Simulation summary

Q: What does DFT (r2SCAN) give for the metal atom (of those within 4 Å) whose 1s level changes most at an O vacancy (charge +2) in amorphous InGaZnO4 of low density (5.53 g/cm³) (remark: such values missed their lab check; a learned potential made the glass; some sites include a lasting rearrangement of the glass)?
A: The ⁶⁷Zn QCC magnitude (C_Q), avg. of 8 sites where the metal is Zn is 43.3 MHz, the smallest absolute ⁶⁷Zn quadrupole coupling constant C_Q among 8 sites occupied by Zn is 23.4 MHz, the highest absolute value of C_Q(⁶⁷Zn) across 8 Zn-occupied sites is 53.8 MHz, the 1σ spread in the magnitude of C_Q(⁶⁷Zn) across 8 Zn sites is 10.4 MHz, the mean absolute ⁷¹Ga quadrupolar coupling constant C_Q over 10 sites where that atom is Ga is 33.7 MHz and the absolute ⁷¹Ga C_Q (lowest of 10 sites where that metal is Ga) is 9.7 MHz.